At the r2SCAN level, a Zn atom (bonded to 4 O; 3.88 Å from the defect) at an O vacancy holding two H (charge 0; as two H on metals; the missing O was bonded to 1 Ga and 2 Zn; nearest metals Ga at 1.8 Å, Zn at 2.0 Å, Zn at 2.8 Å, In at 2.9 Å and Ga at 3.7 Å) in InGaZnO₄ in a low-density amorphous state at 4.75 g/cm³ (remark: not checked against measurements; a learned potential made the glass; with the core hole its sign may differ) shows an initial-state ΔBE(Zn 1s) vs. the Zn mean in the defect-free film of -0.24 eV and a Zn 1s BE shift (initial state only, same atom, defective minus pristine) of 0.01 eV.